First-principles data

formula & symmetry & system & theory & remark & result \\
\hline
RuNb$_4$Ta$_5$ & P4/mmm & - & PET-MAD-S 1.6 (machine-learned potential) & - & wavenumber of the lowest-lying optical phonon at the Brillouin zone centre (negative if imaginary) 37.74 cm⁻¹ \\
AgBiW$_2$O$_8$ (silver bismuth tungstate) & C2/m & neutral O vacancy (site 1 of 5), supercell of 24 atoms & HSE & - & computed widest band gap in the vicinity of the Fermi level 2.345 eV; computed HOMO-LUMO gap 2.345 eV \\
Zn$_3$S$_2$Te(010) surface & Imm2 & d$_{slab}$ = 11.9 Å & DFT-LDA & - & ionization energy 5.33 eV \\
In$_2$NAs(110) surface & Pmc2$_1$ & d$_{slab}$ = 10.1 Å & HSE & - & ionization energy 5.42 eV \\
Bi2Ge2O7 & C2/m & - & HSE & - & cell volume per atom 14.9 Å^3/atom \\
HfZr3N4 & P4/mmm & - & PET-OMAD-S (machine-learned potential) & - & C$_{44}$ 99.79 GPa; Poisson's ratio (Hill) 0.266; longitudinal wave velocity of the polycrystalline aggregate 6.953 km s⁻¹; polycrystalline shear wave velocity 3.929 km s⁻¹; Debye temperature from elastic constants 573.5 K \\
AuBaO$_2$ & P6$_3$/mmc & F atom occupying an O lattice site, on 1 of 16 sublattice sites & HSE & doubtful: the cells may be in different spin or electronic states, so their differences needn't come from the stated change & ΔE$_{sub}$ -3.38 eV \\
In$_4$Au$_4$TeSe$_7$ & Pm & - & DFT-LDA & - & electron effective mass m* 0.33 mₑ \\
TeSe$_2$ & C2 & neutral Se vacancy, supercell of 24 atoms & DD-RSH-CAM & - & computed widest band gap in the vicinity of the Fermi level 0.824 eV; computed HOMO-LUMO gap 0.824 eV \\
Sc3CoIn3Ge2 & P-62m & - & r²SCAN & - & computed band-gap energy 0.00 eV \\
Zn$_2$CdO$_3$(010) surface & Cc & d$_{slab}$ = 5.0 Å & HISS & doubtful: it includes the strain energy of another functional's geometry & surface energy σ 1.02 J/m^2 \\
MgH$_2$OCl$_2$(100) surface & Pnma & d$_{slab}$ = 13.2 Å & N12-SX & - & computed band-gap energy 6.24 eV \\
MnK$_2$I$_5$(100) surface & I4mm & d$_{slab}$ = 12.5 Å & HSE & - & electron affinity (EA) 5.76 eV \\
ZrSi$_2$ (zirconium disilicide) & C2/c & Na atom occupying a Zr lattice site, on 1 of 10 sublattice sites & r²SCAN & - & ΔE$_{sub}$ 3.53 eV \\
SrCa2Pt8Pd & C2/m & - & r²SCAN & - & unit-cell parameter a 9.390 angstrom; b 5.421 angstrom; c-axis length 9.323 angstrom \\
Sc$_2$PBi(11$\bar{2}$0) surface & R3m & d$_{slab}$ = 5.6 Å & GGA-PBEsol & - & surface energy σ 1.24 J/m^2 \\
Hf3ZrTiN5 & R3m & - & GGA-PBEsol & - & density of states within about 0.4 eV of the Fermi energy 0.322 states/eV per atom \\
Sn$_2$Pd$_4$CaSr & P$\bar{6}$m2 & - & GGA-PBEsol & - & density of states within about 0.4 eV of the Fermi energy 0.483 states/eV per atom \\
Al$_5$Ga$_3$P$_8$ & Amm2 & O atom occupying a P lattice site (site 5 of 6), on 1 of 16 sublattice sites & HSE & - & computed widest band gap in the vicinity of the Fermi level 1.210 eV; computed HOMO-LUMO gap 0.000 eV \\
GaLiSi$_2$O$_6$ clinopyroxene(001) surface & C2/c & d$_{slab}$ = 7.4 Å & HISS & - & computed min. direct gap 4.939 eV \\
MgPdGa & I4mm & - & WC & doubtful: it includes the strain energy of another functional's geometry & E$_{form}$ -0.56 eV/atom \\
Al$_4$NAs$_3$ & C2 & neutral As vacancy (site 2 of 2), supercell of 48 atoms & GGA-PBEsol & - & avg. 1NN radial relaxation around the defect (+ outward, − inward) -0.475 angstrom; largest displacement of a host atom 1.298 angstrom \\
SrBeSbH & P3m1 & (11-20) surface, 8.4 Å film & DFT-LDA & - & ionization energy 4.53 eV \\
FeSi-type AlPd & - & Ge atom occupying an Al lattice site, on 1 of 16 sublattice sites & HSE & - & density of states within about 0.4 eV of the Fermi energy 0.179 states/eV per atom \\